Calculations on a Zn atom (bonded to 5 O; to 4 O without the defect; 2.88 Å from the defect) at interstitial H (charge -1; as a hydroxyl; nearest metals Zn at 2.4 Å, Zn at 2.7 Å, Zn at 2.7 Å, In at 2.8 Å and In at 2.9 Å) in a-InZnO (In:Zn = 2:1) with LAK on r²SCAN geometries (remark: such values missed their lab check; a learned potential made the glass; it may ionize in a larger cell; metals trap two of the electrons, and in HSE06 such forms are almost never as stable as charge +1; includes a lasting rearrangement of the glass) yield an electric quadrupole interaction constant C_Q(⁶⁷Zn) of 17.7 MHz.

Calculations on the etch step (*Si)Si(OH)3 + HF(g) → *SiH + SiF(OH)3(g) (HF breaking the last Si-Si back bond; once the site has reacted with 2 H2O) on H/Si(110) at a coverage of one H on every top-layer Si atom (1.25 nm² cell) with r²SCAN+rVV10 (remark: this method missed its lab check on barriers) yield an E(TS) − E(adsorbed reactants) of 1.57 eV and a barrier height relative to the separated reactants of 1.06 eV.

With r²SCAN+rVV10, we obtain for the reaction O-Si(SiCl3)Cl2* + iPrOH → O-Si(SiCl3)Cl(OiPr)* + HCl (co-reactant's ligand exchange; following O-H* + Si2Cl6 → O-Si(SiCl3)Cl2* + HCl; the grafted Si is bonded to one O of the surface; SiCl3 = trichlorosilyl) on α-cristobalite SiO2(101) at a hydroxyl coverage of 4.9 nm⁻² (one OH per silanol Si) (1.63 nm² cell) a top of the slab's occupied states referenced to vacuum before the step of -7.78 eV, a vacuum-aligned lowest empty level of the slab before the surface reaction of -1.76 eV, a change in the slab's outward dipole per supercell on going from the initial surface to the saddle point of 0.05 e Å and a Hirshfeld partial charge of the reacting Si at the TS of 0.37 e.

With PBEsol, we obtain for NbAl3 (I4/mmm) (D022 structure, under a constant hydrostatic tension of 2 GPa, in tension along [100], other stresses relaxed, stress and strain counted from the hydrostatic state) a true stress σ at a tensile strain of 13.8% of 20.8 GPa and a true stress σ at a tensile strain of 14.5% of 20.9 GPa.